DFT results

underdense amorphous InGaZnO₄ of density 5.53 g/cm³, O atom (bonded to 1 In and 2 Ga; 2.90 Å from the defect) at an O vacancy holding one H (charge -1; as H on metal; the missing O was bonded to 3 In and 1 Ga; nearest metals Ga at 1.9 Å, In at 2.6 Å, In at 2.7 Å, In at 3.1 Å and Ga at 3.2 Å); r²SCAN (remark: not checked against measurements; a learned potential made the glass; metals trap two of the electrons, and in HSE06 such forms are almost never as stable as charge +1; includes a lasting rearrangement of the glass; without the cell's charged background, about 0.2 eV higher per unit of positive charge; with the core hole its sign may differ); O 1s BE shift (initial state only) vs. mean O BE of the defect-free film -0.15 eV; initial-state chemical shift of the O 1s XPS binding energy from the same atom's defect-free value 0.07 eV